DFT results

## CdTe (F-43m), Lomer edge dislocation, Burgers vector 1/2⟨110⟩, line along ⟨110⟩, glide plane (001), lowest core structure found, dipole array with cores 23 Å apart
DFT (r2SCAN) results
remark: not checked against measurements; the cell has little or no gap, so it may not be converged; microscopy shows another core structure; the crystal between the cell's cores is strongly sheared
minimum Cd-Te bond length in the Te core: 2.72 Å
length of the most extended cadmium–tellurium bond at the tellurium core: 3.03 Å
d(Te-Te) at the Te core: 2.84 Å